First-principles data

According to PBEsol, Ca$_2$AgY (space group P4mm) (constrained to the Ca$_2$MgY lattice) has a (ρλ)_ab of 24.28 10⁻¹⁶ Ω m².
According to PBEsol, BaRhNiGa2 (space group I-4m2) has a (ρλ)_ab of 20.57 10⁻¹⁶ Ω m², a product of resistivity and electron mean free path along the c direction of 14.27 10⁻¹⁶ Ω m², a ν (Hill average) of 0.285, a speed of sound (longitudinal, polycrystalline) of 3.681 km/s, a transverse acoustic velocity v$_T$ in polycrystalline form of 2.019 km/s and a Debye characteristic temperature from elastic data of 248.2 K.
According to PBEsol, ScLa (space group P-3m1) has a (ρλ)_ab of 12.30 10⁻¹⁶ Ω m² and a product of resistivity and electron mean free path along the c direction of 13.10 10⁻¹⁶ Ω m².
According to PBEsol, TiRh$_2$In (space group P4/mmm) has a (ρλ)_ab of 10.10 10⁻¹⁶ Ω m².